Q: What does r2SCAN give for BaGaAl in P4/nmm?
A: The absorption of a small sphere in water (400 to 700 nm) is 12 μm²/μm³ and the absorption of a small sphere in water (700 to 1350 nm) is 3.7 μm²/μm³.

Q: What does r2SCAN give for Au2BiHo5 in I4/mcm?
A: The absorption of a small sphere in water (400 to 700 nm) is 22 μm²/μm³ and the absorption of a small sphere in water (700 to 1350 nm) is 6.3 μm²/μm³.

Task: estimate the r2SCAN result for Ca2Ir2Sn in C2/c.
Answer: absorption of a small sphere in water (400 to 700 nm) 13 μm²/μm³ and absorption of a small sphere in water (700 to 1350 nm) 6.0 μm²/μm³

Task: estimate the r2SCAN+rVV10 result for BaSnSb in P-6m2.
Answer: absorption of a small sphere in water (400 to 700 nm) 14 μm²/μm³ and absorption of a small sphere in water (700 to 1350 nm) 12 μm²/μm³

Task: estimate the r2SCAN result for N2PTi3 in P63/mmc.
Answer: absorption of a small sphere in water (400 to 700 nm) 24 μm²/μm³ and absorption of a small sphere in water (700 to 1350 nm) 2.8 μm²/μm³

Q: What does r2SCAN give for Au2RhZn5 in I4/mmm?
A: The absorption of a small sphere in water (400 to 700 nm) is 20 μm²/μm³ and the absorption of a small sphere in water (700 to 1350 nm) is 4.0 μm²/μm³.

Q: What does r2SCAN give for Ba3Ga2SiSn in Imm2?
A: The absorption of a small sphere in water (400 to 700 nm) is 13 μm²/μm³ and the absorption of a small sphere in water (700 to 1350 nm) is 4.7 μm²/μm³.

Q: What does r2SCAN give for CoGa3Sc3Sn2 in P-62m?
A: The absorption of a small sphere in water (400 to 700 nm) is 8.8 μm²/μm³ and the absorption of a small sphere in water (700 to 1350 nm) is 3.5 μm²/μm³.

Q: What does r2SCAN give for GaPd4Sr2Zn3 in P-4m2?
A: The absorption of a small sphere in water (400 to 700 nm) is 29 μm²/μm³ and the absorption of a small sphere in water (700 to 1350 nm) is 4.4 μm²/μm³.

Task: estimate the r2SCAN result for Ga8Y3 in C2/m.
Answer: absorption of a small sphere in water (400 to 700 nm) 10 μm²/μm³ and absorption of a small sphere in water (700 to 1350 nm) 4.1 μm²/μm³

Q: What does r2SCAN give for Al2AuGaLa in Imm2?
A: The absorption of a small sphere in water (400 to 700 nm) is 13 μm²/μm³ and the absorption of a small sphere in water (700 to 1350 nm) is 4.3 μm²/μm³.

Q: What does r2SCAN give for MgNiPtTi in F-43m?
A: The absorption of a small sphere in water (400 to 700 nm) is 14 μm²/μm³ and the absorption of a small sphere in water (700 to 1350 nm) is 5.8 μm²/μm³.

Task: estimate the r2SCAN+rVV10 result for AuBa2NRu in P4/mmm.
Answer: absorption of a small sphere in water (400 to 700 nm) 28 μm²/μm³ and absorption of a small sphere in water (700 to 1350 nm) 7.4 μm²/μm³

Task: estimate the r2SCAN result for Hf3Ir12Ti in P4/mmm.
Answer: absorption of a small sphere in water (400 to 700 nm) 9.2 μm²/μm³ and absorption of a small sphere in water (700 to 1350 nm) 5.3 μm²/μm³

Task: estimate the r2SCAN result for LaScTiIr2 in I-4m2.
Answer: absorption of a small sphere in water (400 to 700 nm) 13 μm²/μm³ and absorption of a small sphere in water (700 to 1350 nm) 5.6 μm²/μm³

Task: estimate the r2SCAN result for Ir4Ni in R-3m.
Answer: absorption of a small sphere in water (400 to 700 nm) 7.9 μm²/μm³ and absorption of a small sphere in water (700 to 1350 nm) 1.8 μm²/μm³

Q: What does r2SCAN+rVV10 give for TiNbTe4 in P2/m?
A: The absorption of a small sphere in water (400 to 700 nm) is 15 μm²/μm³ and the absorption of a small sphere in water (700 to 1350 nm) is 7.1 μm²/μm³.

Q: What does r2SCAN give for NdIr2 in Fd-3m?
A: The absorption of a small sphere in water (400 to 700 nm) is 11 μm²/μm³ and the absorption of a small sphere in water (700 to 1350 nm) is 2.7 μm²/μm³.

Task: estimate the r2SCAN result for TaVGe in P4/nmm.
Answer: absorption of a small sphere in water (400 to 700 nm) 12 μm²/μm³ and absorption of a small sphere in water (700 to 1350 nm) 5.0 μm²/μm³

Task: estimate the r2SCAN+rVV10 result for HfInSe2 in R3m.
Answer: absorption of a small sphere in water (400 to 700 nm) 14 μm²/μm³ and absorption of a small sphere in water (700 to 1350 nm) 13 μm²/μm³

Q: What does r2SCAN give for AuSn3Sr2 in Cm?
A: The absorption of a small sphere in water (400 to 700 nm) is 14 μm²/μm³ and the absorption of a small sphere in water (700 to 1350 nm) is 5.2 μm²/μm³.

Task: estimate the r2SCAN result for Rh6SiSn3Sr in P-6m2.
Answer: absorption of a small sphere in water (400 to 700 nm) 16 μm²/μm³ and absorption of a small sphere in water (700 to 1350 nm) 5.0 μm²/μm³

Task: estimate the r2SCAN result for CeFe2P2 in I4/mmm.
Answer: absorption of a small sphere in water (400 to 700 nm) 18 μm²/μm³ and absorption of a small sphere in water (700 to 1350 nm) 4.8 μm²/μm³

Q: What does r2SCAN+rVV10 give for α-AuSe in C2/m?
A: The absorption of a small sphere in water (400 to 700 nm) is 12 μm²/μm³ and the absorption of a small sphere in water (700 to 1350 nm) is 1.9 μm²/μm³.

Task: estimate the r2SCAN+rVV10 result for SbSc3Te2 in C2/c.
Answer: absorption of a small sphere in water (400 to 700 nm) 13 μm²/μm³ and absorption of a small sphere in water (700 to 1350 nm) 16 μm²/μm³

Task: estimate the r2SCAN result for SmPdZn in P-62m.
Answer: absorption of a small sphere in water (400 to 700 nm) 21 μm²/μm³ and absorption of a small sphere in water (700 to 1350 nm) 5.8 μm²/μm³

Q: What does r2SCAN give for AlCaYZn in P4mm?
A: The absorption of a small sphere in water (400 to 700 nm) is 15 μm²/μm³ and the absorption of a small sphere in water (700 to 1350 nm) is 7.2 μm²/μm³.

Q: What does r2SCAN give for Sr3Cu11 in Immm?
A: The absorption of a small sphere in water (400 to 700 nm) is 26 μm²/μm³ and the absorption of a small sphere in water (700 to 1350 nm) is 5.1 μm²/μm³.

Q: What does r2SCAN give for B2Nb2Ru5Si in P4/mbm?
A: The absorption of a small sphere in water (400 to 700 nm) is 7.7 μm²/μm³ and the absorption of a small sphere in water (700 to 1350 nm) is 2.5 μm²/μm³.

Q: What does r2SCAN give for BMgPt3 in R-3m?
A: The absorption of a small sphere in water (400 to 700 nm) is 15 μm²/μm³ and the absorption of a small sphere in water (700 to 1350 nm) is 4.9 μm²/μm³.

Task: estimate the r2SCAN result for Hf2MgN6Sc3 in C2/m.
Answer: absorption of a small sphere in water (400 to 700 nm) 3.2 μm²/μm³ and absorption of a small sphere in water (700 to 1350 nm) 26 μm²/μm³

Task: estimate the r2SCAN result for LaIrAl2 in Cmcm.
Answer: absorption of a small sphere in water (400 to 700 nm) 18 μm²/μm³ and absorption of a small sphere in water (700 to 1350 nm) 6.2 μm²/μm³